First-principles data

| compound | case | functional | remark | result |
|---|---|---|---|---|
| gas-phase protolysis Co(acac)2 + HCOOH → Co(HCOO)(acac) + Hacac | Hacac: acetylacetone (enol), acac: acetylacetonate | r²SCAN-D4//ωB97X-D3(BJ) | the same calculation in ωB97M-V missed its lab check on transition metals' reaction enthalpies | H(products) − H(reactants) at 298 K 39.0 kJ/mol |
| PH₃* -> PH₂* + H* on PtSi(011) with Si termination, in the b < a < c setting | - | optB88-vdW//rev-vdW-DF2 | not checked against measurements | reaction energy E_rxn, non-interacting separate adsorbates -0.92 eV |